Computed values

rev-vdW-DF2 gives Zn(C2H5)(dmap) adsorbed on Cu(111) (dmap: 1-dimethylamino-2-propoxide) a shortest bond from adsorbate Zn to surface Cu of 2.58 Å, a shortest bond from adsorbate O to surface Cu of 2.02 Å, a Zn-C bond length within the adsorbate of 2.02 Å, a longest C-C bond length within the adsorbate of 1.53 Å, a Zn-O bond length within the adsorbate of 2.02 Å and a C-O bond length within the adsorbate of 1.42 Å.